Simulation summary

crystal & symmetry & case & theory & remark & result \\
\hline
ilmenite-type ZnGeO3 & R-3, rhombohedral & (10-10)-plane biaxial strain: +1% & GGA-PBE & - & calculated band gap 2.02 eV \\
GeTi3O8 & P2/m, monoclinic & - & PBEsol+U & - & mean electron mass 0.81 m_e \\
Pb2BiTaO6 & R-3 & -2% uniaxial strain along [11-20] & GGA-PBE & - & energy relative to the unstrained cell 1.993 meV/atom; uniaxial stress, positive in tension -1.900 GPa \\
Pt8GeSi7 & Cm & - & RPBE & doubtful: it includes the strain energy of another functional's geometry & energy of formation -0.59 eV/atom \\